First-principles data

Within r²SCAN, Ti4PtN2 in Cmcm is found to have a mean Bader charge on titanium atoms of 1.49 e, a mean Bader charge on platinum atoms of -2.17 e and a mean Bader charge on nitrogen atoms of -1.89 e.
Within r²SCAN, SrAgScS3 in P21/m is found to have a splitting of the top two valence bands of 0.41 eV.